DFT results

Rb2KZrOF5 (I4mm)
functional: DFT-r2SCAN
energy of formation: -3.3 eV/atom

BN2Rb3 (C2/c)
functional: DFT-r2SCAN
energy of formation: -0.5 eV/atom